Simulation summary

Task: estimate the MS-PBEl result for Zr2O(11-20) surface (P-3m1) (d_slab = 8.2 Å) (remark: doubtful: it includes the strain energy of another functional's geometry).
Answer: γ_surf 1.8 J m⁻²

Q: What does GGA-PBEsol give for Ir2PtNiAl4(1 1 0) surface (P4mm) (d_slab = 10.4 Å)?
A: The γ_surf is 1.9 J m⁻².

Q: What does MACE-MPA-0+D3(BJ) (machine-learned potential) give for TiVCoAl(1 1 0) surface (F-43m) (d_slab = 10.5 Å)?
A: The γ_surf is 2.9 J m⁻².

Q: What does MACE-MPA-0 (machine-learned potential) give for the (110) surface of Y2PdGa (Fm-3m) (9.9 Å film)?
A: The γ_surf is 0.9 J m⁻².